Fe3GeO6 (R3); r²SCAN+rVV10; ΔE_f -1.70 eV atom⁻¹